Simulation summary

Within transition-state theory on optB88-vdW//r2SCAN+rVV10, dimethylbis(methylcyclopentadienyl)hafnium adsorbed on a full inhibitor layer of acetic acid (bound by AcOH + OH* → C2H3O2* + H2O; 3.4 per nm²), less one molecule per cell, on a-SiO2 slab with 4.1 surface OH per nm² (1.45 nm² cell) (remark: not checked against measurements; one patch of a glass that a learned potential made; the slab has a lower form; with estimated vibrations) is found to have an E_a(molecular desorption, 250 °C) in the Arrhenius rate law of 0.91 eV, a log10 of the molecular desorption rate constant in s⁻¹ at 150 °C of 7.5, a log10 of the molecular desorption rate constant in s⁻¹ at 250 °C of 9.6 and a log10 of the molecular desorption rate constant in s⁻¹ at 350 °C of 11.0.